DFT results

compound, case, theory, remark, "barrier along the proposed path, relative to the gas-phase reactant [eV]"
the reaction Ni(iPr-dad)2* → Ni(iPr-dad)* + iPr-dad* on Al/Ni-terminated NiAl(110) precovered with 12.2 Al per nm², "1.64 nm² cell, iPr-dad: 1,4-diisopropyl-1,4-diazabutadiene", RPBE//rev-vdW-DF2, "the barrier may be too high, as the path starts above the reactants' lowest state; no saddle was found on the path", 2.28